Formula & Space group & Theory & Remark & Result \\
\hline
YCu3Pt4O12 & Im-3, no. 204 & r2SCAN meta-GGA & - & second-order elastic constant C11 313 GPa; second-order elastic constant C12 182 GPa; second-order elastic constant C44 43.8 GPa \\
C6H12CaN4O9S2 & P-1, no. 2 & r2SCAN+rVV10 & - & second-order elastic constant C11 39.6 GPa; second-order elastic constant C12 26.7 GPa; second-order elastic constant C13 17.3 GPa; second-order elastic constant C22 82.5 GPa; second-order elastic constant C23 25.3 GPa; second-order elastic constant C33 48.4 GPa \\
Na4SeO5 & P-1, no. 2 & r2SCAN meta-GGA & - & second-order elastic constant C11 114 GPa; second-order elastic constant C12 24.1 GPa; second-order elastic constant C13 18.7 GPa; second-order elastic constant C22 111 GPa; second-order elastic constant C23 31.7 GPa; second-order elastic constant C33 109 GPa \\
strontium selenite & Pnma, no. 62 & r2SCAN meta-GGA & - & second-order elastic constant C44 35.0 GPa; second-order elastic constant C55 28.5 GPa; second-order elastic constant C66 14.5 GPa \\
Sr2AuAl7 & P-4m2, no. 115 & r2SCAN meta-GGA & - & second-order elastic constant C11 103 GPa; second-order elastic constant C12 38.0 GPa; second-order elastic constant C13 40.7 GPa; second-order elastic constant C33 130 GPa; second-order elastic constant C44 35.9 GPa; second-order elastic constant C66 36.0 GPa \\
NaSn(HPO4)F & Pnma, no. 62 & r2SCAN+rVV10 & elastically unstable & second-order elastic constant C44 8.1 GPa; second-order elastic constant C55 28.3 GPa; second-order elastic constant C66 -11.1 GPa \\
K3GdAs2S8 & C2/c, no. 15 & r2SCAN+rVV10 & - & second-order elastic constant C44 8.0 GPa; second-order elastic constant C55 14.6 GPa; second-order elastic constant C66 10.0 GPa; second-order elastic constant C15 3.5 GPa; second-order elastic constant C25 1.9 GPa; second-order elastic constant C35 10.6 GPa \\
Ba2V3O9 & P21 & r2SCAN+U & - & second-order elastic constant C46 -0.3 GPa \\
Y5ScSe6 & C2/m & r2SCAN meta-GGA & - & second-order elastic constant C46 34.3 GPa \\
Y3CuO6 & P-1 & r2SCAN meta-GGA & - & second-order elastic constant C45 8.2 GPa; second-order elastic constant C46 -4.3 GPa; second-order elastic constant C56 -9.5 GPa \\
arsenic pentaselenide & Fdd2, no. 43 & r2SCAN+rVV10 & - & second-order elastic constant C44 6.8 GPa; second-order elastic constant C55 14.0 GPa; second-order elastic constant C66 7.8 GPa \\
La11Ni4Ge6 & C2/m, no. 12 & r2SCAN meta-GGA & - & second-order elastic constant C11 84.2 GPa; second-order elastic constant C12 43.5 GPa; second-order elastic constant C13 38.4 GPa; second-order elastic constant C22 103 GPa; second-order elastic constant C23 45.5 GPa; second-order elastic constant C33 92.9 GPa \\